Calculated properties

InN (P63mc), inversion domain boundary of the type IDB* on (10-10), repeated every 31 Å; r2SCAN meta-GGA (remark: not checked against measurements; a shift away from the gap comes only from the repetition); calculated band gap narrowing 0.000 eV; valence band edge relative to the perfect crystal's 0.009 eV; conduction band edge relative to the perfect crystal's 0.010 eV
α-quartz silicon dioxide, Cd replacing Si ($\mathrm{Cd_{Si}}$), in its lowest form at each charge; HSE06 hybrid DFT (remark: not checked against measurements); change in formation energy at a hydrostatic volume change of -1.5% (charge -2, Fermi level at the valence band top) 71 meV; change in formation energy at a hydrostatic volume change of +1.5% (charge -2, Fermi level at the valence band top) -75 meV; change in formation energy at -2% biaxial strain in the (001) plane (charge -2, Fermi level at the valence band top) 206 meV; change in formation energy at +2% biaxial strain in the (001) plane (charge -2, Fermi level at the valence band top) -270 meV; change in formation energy at -1% strain under uniaxial stress along [100] in the most favourable orientation (charge -2, Fermi level at the valence band top) 2 meV; change in formation energy at +1% strain under uniaxial stress along [100] in the most favourable orientation (charge -2, Fermi level at the valence band top) -107 meV
trisilicon tetranitride (Si$_{3}$N$_{4}$), recoil event initiated on the nitrogen sublattice, β-Si3N4 structure, off the threefold axes, bonded to 3 Si, 182-atom cell at 0 K, kicked about 3° off [0001], 34° from pointing at a bonded neighbour, on a line that passes 0.1 Å from the N atom 2.9 Å ahead; r2SCAN molecular dynamics; greatest kinetic energy of any other atom (after a recoil of 11.9 eV) 2.4 eV; greatest kinetic energy of any other atom (after a recoil of 14.3 eV) 2.8 eV; greatest kinetic energy of any other atom (after a recoil of 17.2 eV) 3.3 eV; greatest kinetic energy of any other atom (after a recoil of 18.8 eV) 3.6 eV; greatest kinetic energy of any other atom (after a recoil of 20.6 eV) 3.9 eV; greatest kinetic energy of any other atom (after a recoil of 24.8 eV) 4.4 eV
Si0.5Ge0.5(100)-(2×1), with one H on each dimer atom, etch step Cl2(g) → Cl (on a further Ge) + Cl (on a further Si), with the surface's Si-Ge parted (the first reaction of Cl2 near the Si-Ge dimer bond of (*Ge)2(*GeH)SiH), at a site where one Ge atom starts bonded to H at 1.54, Si at 2.40, Si at 2.41, Si at 2.44 Å, 1.22 nm² cell; r2SCAN+rVV10 (remark: one random arrangement of the alloy); Cl-Cl distance at the transition state (a bond that the reaction breaks) 2.26 Å; lower bound on the transition state's imaginary frequency 119 cm-1
monoclinic Al$_{8}$Mo$_{3}$ (C2/m), 0.2 at.% excess Mo, cell with β = 101°; r2SCAN + transition-state theory with r2SCAN vibrations (remark: this method missed its lab check on diffusion in compounds; a lower path may exist); Arrhenius activation energy at 300 °C of the net-transport (not tracer) diffusivity of Al (along a) 2.77 eV; log10 of the net-transport (not tracer) diffusivity of Al in cm²/s at 100 °C (along a) -39.0; log10 of the net-transport (not tracer) diffusivity of Al in cm²/s at 300 °C (along a) -25.9; log10 of the net-transport (not tracer) diffusivity of Al in cm²/s at 400 °C (along a) -22.3; prefactor of the net-transport (not tracer) diffusivity of Al (along a) 0.03 cm²/s; activation volume of the net-transport (not tracer) diffusivity of Al (along a) 0.70 atomic volumes
gas-phase electron-impact dissociative ionization TiF(OH)$_{2}$ + e⁻ → OH⁺ + TiF(OH) + 2e⁻; r2SCAN-D4//ωB97X-D3(BJ) (remark: not checked against measurements); thermochemical threshold energy at 0 K 18.15 eV
an isolated pair of neutral V and Rh atoms, lowest electronic state found; scalar-relativistic r2SCAN; highest occupied orbital energy (0.6 Å apart) -3.07 eV; highest occupied orbital energy (0.7 Å apart) -3.85 eV; highest occupied orbital energy (0.8 Å apart) -3.94 eV; highest occupied orbital energy (0.9 Å apart) -4.11 eV; highest occupied orbital energy (1 Å apart) -2.91 eV; highest occupied orbital energy (1.1 Å apart) -3.30 eV
an isolated pair of neutral Zn and Se atoms, lowest electronic state found, relative to the separate atoms; scalar-relativistic LDA (remark: not checked against measurements); interaction energy (0.25 Å apart) 10351.2 eV; interaction energy (0.3 Å apart) 6818.5 eV; interaction energy (0.35 Å apart) 4493.9 eV; interaction energy (0.4 Å apart) 3087.0 eV; interaction energy (0.45 Å apart) 2210.9 eV; interaction energy (0.5 Å apart) 1612.2 eV
a-InGaZnO$_{4}$ cooled at a rate of 3 × 10¹² K/s, O atom (bonded to 3 In; 3.36 Å from the defect) at interstitial H (charge -1; as H on metal; nearest metals Ga at 1.7 Å, Zn at 1.8 Å, Ga at 2.5 Å, In at 2.9 Å and In at 3.2 Å); HSE06 on r2SCAN geometries (remark: such values missed their lab check; a learned potential made the glass; usually not the lowest form at this charge); quadrupole coupling C_Q of ¹⁷O 3.79 MHz
amorphous mixed oxide of indium, gallium and zinc in the atomic proportions 3:2:1, In atom (bonded to 6 O at 2.00 to 2.41 Å), defect-free, quenched sample 1; r2SCAN meta-GGA (remark: such values missed their lab check, which had only other elements; a learned potential made the glass; the sign means little, as η is near 1); quadrupole coupling C_Q of ¹¹⁵In 161 MHz; field-gradient asymmetry η 0.95
hexagonal ruthenium metal (Ru) (P6$_{3}$/mmc), pair of substitutional aluminum (replacing ruthenium) and interstitial hydrogen atoms, 96-site supercell, 2.02 Å apart, sharing 4 host neighbours, H beside 5 Ru; r2SCAN meta-GGA (remark: not checked against measurements); binding energy (positive if they attract) -0.053 eV
gaseous SiHF2Br, name: bromodifluorosilane; r2SCAN-D4//ωB97X-D3(BJ); adiabatic ionization energy 11.15 eV
aqueous cleavage of the Ti-N bond of Ti(OH)3-NHTi(OH)3 (a cluster model of the oxidised surface of a nitride of Ti) by HO2⁻ (keeping its O-O bond), 3 further explicit waters, etchant at 1 mol/L, a path on which the metal first binds the new group; B3LYP-D4/C-PCM (remark: this method missed its lab check; a lower path may exist; the metal has fewer neighbors than in many solids, so may react far more easily than its film; the metal may hold too few waters; ωB97M-V's barriers on metals are below measured ones; forms with a further bridge, which can be much lower, were left out); Gibbs energy rise at 25 °C (between the two points that set ωB97M-V's barrier) 28.2 kJ/mol
single Cd atom on unsupported 1H-phase TaS$_{2}$ monolayer with one Ta atom removed, where it lands; rev-vdW-DF2; Bader charge of Cd 0.70 e; Hirshfeld moment of Cd 0.00 μB; net spin moment 0 μB; shortest Cd-S distance 2.67 Å; shortest Cd-Ta distance 3.29 Å
lutetium-doped Hf$_{0.5}$Zr$_{0.5}$O$_{2}$ in the polar Pca2_1 phase, Lu on 6.25% of cation sites with compensating V_O on 1.56% of O sites, (001) film at 0% biaxial strain, one quasi-random Hf15Zr15Lu2O63 cell, single domain, axis 1 the long one and 3 along the polarization as counted from fluorite; DFT-LDA (remark: not checked against measurements); elastic constant C44 85 GPa; elastic constant C55 87 GPa; elastic constant C66 123 GPa
amorphous mixed oxide of indium, gallium and zinc in the atomic proportions 3:1:2, O atom (bonded to 3 In; 2.73 Å from the defect) at an O vacancy holding one H (charge -1; as H on metal; the missing O was bonded to 2 In, 1 Ga and 1 Zn; nearest metals Ga at 1.9 Å, Zn at 1.9 Å, In at 2.1 Å, In at 2.3 Å and In at 3.7 Å); r2SCAN meta-GGA (remark: not checked against measurements; a learned potential made the glass; metals trap two of the electrons, and in HSE06 such forms are almost never as stable as charge +1; without the cell's charged background, about 0.2 eV higher per unit of positive charge; with the core hole its sign may differ); initial-state O 1s binding-energy shift (relative to its element's mean in the defect-free film) -0.45 eV; initial-state O 1s binding-energy shift (relative to the same atom without the defect) 0.01 eV